Computed values

R-3m Bi3Se4(0001) on Fm-3m BaF2(111), fit 2 was studied in r2SCAN+rVV10 (remark: this method failed a lab check: work of separation), where its work of separation equals 0.215 J/m².
a film of tetragonal Mo2B(101) on cubic BAs(110) was studied in r2SCAN+rVV10 (remark: this method failed a lab check: work of separation), where its work of separation equals 2.94 J/m².